[r2SCAN+rVV10] adsorbate-free amorphous Al2O3, top Al atom (originally bonded to 3 O) carrying 1 OCH3 (the surface has 1 H on its O atoms), surface unit cell of 1.11 nm² (remark: one patch of a glass that a learned potential made): Al atom outward displacement = -0.90 angstrom, remaining surface coordination of the Al atom, ligands excluded = 4